First-principles data

Q: What does r2SCAN meta-GGA give for Bi_Co in Co4B6O13 (I-43m) (1 in 8) (remark: not the ground state)?
A: The lattice constant a is 7.504 Å, the mean distance from the doped site to its 4 nearest neighbours is 2.317 Å and the change in volume per atom is 1.508 %.

Q: What does r2SCAN meta-GGA give for Li2NiO6I (R3)?
A: The lattice constant a is 4.998 Å and the lattice constant c is 13.14 Å.

Q: What does r2SCAN meta-GGA give for Ti3Mo2Ni (P4/mmm)?
A: The lattice constant a is 3.127 Å and the lattice constant c is 9.172 Å.

Q: What does r2SCAN meta-GGA give for Ni_Pd (next to 2 Bi, 2 Mn and 8 Pd) in MnPd6Bi (P4/mmm) (1 in 24)?
A: The lattice constant a is 3.998 Å, the lattice constant c is 7.973 Å, the mean distance from the doped site to its 12 nearest neighbours is 2.790 Å and the change in volume per atom is -0.656 %.